[r²SCAN] tetragonal FeZn₂ (001) surface in I4₁/amd, #141, 5.4 Å thick film: total magnetic moment per atom = 0.86 Bohr magnetons per atom
[GGA-PBEsol] orthorhombic dicalcium manganate (010) surface in Pbam, #55, 9.2 Å thick film: total magnetic moment per atom = 0.43 Bohr magnetons per atom
[r²SCAN] Co8Pt3 in C2/m: total magnetic moment per atom = 1.49 Bohr magnetons per atom
[WC] Ti₂Co, (001) film, ≈10-Å-thick layer, film plane {100} in the underlying cubic frame: total magnetic moment per atom = 0.00 Bohr magnetons per atom
[HISS] rhombohedral Tl₂MnGeCl₆ in R-3, #148 (remark: not the ground state): total magnetic moment per atom = 0.50 Bohr magnetons per atom
[DFT-LDA] trigonal BaRhBiO₆ in P312, #149: total magnetic moment per atom = 0.22 Bohr magnetons per atom
[GGA-PBEsol] monoclinic MnFe₂Al₃ in P2/m, #10: total magnetic moment per atom = 0.52 Bohr magnetons per atom
[r²SCAN] tetragonal FeNi₅Ga₂ (100) surface in I4/mmm, #139, 5.5 Å thick film: total magnetic moment per atom = 0.65 Bohr magnetons per atom